Calculated properties

According to HSE06, ordered Mg0.8Zn0.2Se (R3m) (under uniaxial strain of +3% in the [1-100] direction) has a calculated smallest direct gap of 2.837 eV, an energy relative to the unstrained structure of 3.883 meV per atom and a uniaxial stress (+ tensile, − compressive) of 1.647 GPa.
According to r²SCAN+D4, AuS2Cl (C2221) (using the AuS2Br cell parameters) has a calculated smallest direct gap of 1.334 eV.
At the r²SCAN level, GaMg3 (Pm-3m) shows a room-temperature resistivity of 8 uOhm cm.
At the r²SCAN level, VMoCr2N4 (P3m1) shows a cell length a of 2.760 Å, a unit-cell edge length c of 10.53 Å, a D_calc of 7.340 g/cm3, an average nearest-neighbour interatomic distance of 2.055 Å, a d_min(N–first shell) of 2.027 Å and a d_max from N to its first coordination shell of 2.125 Å.
At the LDA level, Ba4AsTe2I (I4/mmm) shows a calculated smallest direct gap of 0.971 eV.
At the r²SCAN level, CdBeO2 (I-42d) (+2% strain along [100], no Poisson relaxation) shows an energy relative to the unstrained structure of 3.070 meV per atom and a uniaxial stress (+ tensile, − compressive) of 5.024 GPa.
According to HSE06, MoHfN2 (Pmmn) has a calculated bandgap of 0.0 eV.
At the PBEsol level, Ga2Cu2YLa (P-3m1) shows a K_0 of 82 GPa.
At the PBEsol level, PtSnVSe6 (Cm) shows an electronic DOS in a window of about ±0.2 eV centered on the Fermi energy of 0.499 states/eV per atom, a DOS spin polarization near E_F of 70.72 % and a largest local magnetic moment (spin contribution) of 1.317 μ_B.
According to PBEsol, HfZnCuAl (F-43m) has a room-temperature resistivity of 21 uOhm cm.
At the mBEEF level, InCuNiHf (F-43m) shows a formation energy of -0.4 eV/atom.
According to LDA, ZnSr3O4 (Cmmm) (remark: doubtful) has a directional harmonic mean hole mass ⟨1/m_h*⟩⁻¹ of 0.839 m0.
According to PET-OMat-S (machine-learned potential), Mg5S4Se (C2/m) has a formation energy of -1.4 eV/atom.
At the r²SCAN level, Hg2CdS2Se (R3m) (remark: doubtful: the gap is so narrow that the bands may be crossed or inverted) shows a calculated bandgap of 0.1 eV.
At the r²SCAN level, CuCo3Pt2 (P2/m) shows an electronic DOS in a window of about ±0.2 eV centered on the Fermi energy of 0.654 states/eV per atom, a DOS spin polarization near E_F of -57.74 % and a largest local magnetic moment (spin contribution) of 2.119 μ_B.
According to PBEsol, GaNb2SnSb2 (P-4m2) has an electronic DOS in a window of about ±0.2 eV centered on the Fermi energy of 0.386 states/eV per atom, a G_Hill of 86.99 GPa, a Hill-averaged Young's modulus of 212.7 GPa, an elastic constant C11 of 209.2 GPa, an elastic constant C12 of 100.0 GPa and an elastic constant C13 of 66.68 GPa.
At the SevenNet-0 (machine-learned potential) level, Pd3In (Pm-3m) (-1.6% uniaxial strain along [110]) shows an energy relative to the unstrained structure of 1.540 meV per atom and a uniaxial stress (+ tensile, − compressive) of -1.957 GPa.
At the PBEsol level, Hf2PbN (P63/mmc) shows a K_0 of 150 GPa.
According to optB88-vdW, rhombohedral V2O3 (under biaxial strain of -2% in the (11-20) plane) has a net magnetic moment μ of 0.4 μB per atom.
According to PET-OMAD-S (machine-learned potential), ordered PbGeS1.5Se0.5 (R-3m) has a K_0 of 59 GPa.
According to PET-OMat-S (machine-learned potential), VTa3N2 (P3m1) has a K_0 of 247 GPa.
According to HISS, ordered Be2Zr0.5Ti0.5 (Immm) has a V/N of 12 Å^3/atom.
At the HSE06 level, SnCu2MgSe4 (I-4) shows a calculated bandgap of 1.0 eV.
At the PBEsol level, Cu3Au-type Ir3Ti (under biaxial strain of +2% in the (001) plane) shows an electronic DOS in a window of about ±0.2 eV centered on the Fermi energy of 0.672 states/eV per atom, a mean Fermi velocity ⟨v_F⟩ of 4.908 10⁵ m/s, an energy relative to the unstrained structure of 15.59 meV per atom and an average in-plane stress (tensile positive) of 9.021 GPa.